DFT results

At the AM05 level, TaTiSi in Cmcm (remark: doubtful: it includes the strain energy of another functional's geometry) shows a heat of formation of -0.57 eV atom⁻¹.
At the PET-OMat-S (machine-learned potential) level, tetragonal ScTiNbAu in P4mm, No. 99 shows a heat of formation of -0.27 eV atom⁻¹.
According to SevenNet-l3i5 (machine-learned potential), rhombohedral LuAl2Ga2N5 in R3m, No. 160 has a heat of formation of -1.01 eV atom⁻¹.
According to rSCAN, orthorhombic Ti2Al in Immm, No. 71 (remark: doubtful: it includes the strain energy of another functional's geometry) has a heat of formation of -0.32 eV atom⁻¹.